compound & case & theory & remark & spontaneous polarization (half the charge switched along c) [μC/cm²] & spontaneous polarization (normal to the film) [μC/cm²] \\
\hline
polar o-phase of ZrO2 (Pca2₁) & (101) film, +1% biaxial strain, homogeneous switching with exchange of the polar and spacer layers & r2SCAN+rVV10 & not checked against measurements & 51.0 & 36.3 \\